Calculated properties

At the r2SCAN+rVV10 level, a shorted capacitor of polar (Pca21) Hf0.5Zr0.5O2 (001) on Ti-ended TiN(111) and under Ir(111) (8 cation planes thick, ordered alloy, rock-salt TiN and fcc Ir strained to fit the film, abrupt single-domain model, polarization counted from cubic fluorite, polarized away from the top interface, at the interface that the polarization points toward) (remark: not checked against measurements; the top electrode is strained by up to 6.9%; the film became distorted at an interface; the film reconstructed here) shows a number of contacts per unit area between film O and electrode Ti atoms of 22.7 per nm², a d_min(O_film–Ti_electrode) of 2.08 Å, an average contact length d_avg from oxygen in the film to titanium in the electrode of 2.18 Å, a number of contacts per unit area between film Hf and electrode Ti atoms of 12.6 per nm², a d_min(Hf_film–Ti_electrode) of 2.88 Å and an average contact length d_avg from hafnium in the film to titanium in the electrode of 3.29 Å. According to r2SCAN+rVV10, an orthorhombic (Pca2_1) Hf0.5Zr0.5O2(001) ferroelectric capacitor with N-terminated TiN(111) electrodes at zero bias (8 cation planes thick, ordered alloy, rock-salt TiN strained to fit the film, abrupt single-domain model, polarization counted from cubic fluorite, with 1/2 O added for each outermost cation at its top interface, polarized away from the top interface, at the interface that the polarization points away from) (remark: not checked against measurements; an electrode reconstructed) has a number of contacts per unit area between film O and electrode Ti atoms of 17.7 per nm², a d_min(O_film–Ti_electrode) of 1.78 Å, an average contact length d_avg from oxygen in the film to titanium in the electrode of 2.04 Å, a number of contacts per unit area between film Zr and electrode Ti atoms of 10.1 per nm², a d_min(Zr_film–Ti_electrode) of 3.27 Å and an average contact length d_avg from zirconium in the film to titanium in the electrode of 3.54 Å.